First-principles data

When BeZn2S3 in #160 is calculated with PET-OMat-S+D3(BJ) (machine-learned potential) (remark: without LO-TO splitting), the highest optical phonon frequency at Γ is 594 cm^-1. We ran DFT (r2SCAN) on CaBeSi in #216 and found that its volume per atom is 20.7 Å^3/atom. When RuPdNi2Si8 in #123 is calculated with DFT (r2SCAN), the formation energy is -0.33 eV atom⁻¹. We ran DFT-PBEsol on La2RuGaSb in #123 and found that its formation energy is -0.63 eV atom⁻¹.